a 6-atom Co cluster on bare θ-TaN(0001), ending in Ta, unreacted with the surface / PBEsol (remark: the same calculation in r2SCAN+rVV10 missed its lab check) / energy of the heaped or upright form less the flat-lying form: 1.98 eV